DFT results

| Crystal | Symmetry | Case | Functional | Remark | CQ(⁶⁹Ga) [MHz] | Quadrupolar asymmetry parameter ηQ |
|---|---|---|---|---|---|---|
| wurtzite gallium mononitride | #186 | v_N, charge 0, spin 1/2, about Cs symmetry, nucleus: Ga with 4 N at 1.94 to 1.95 Å, 5.57 Å from the atom with the most spin, mean of 4 alike | HSE06 | the sign means little, as η is near 1 | -2.01 | 0.93 |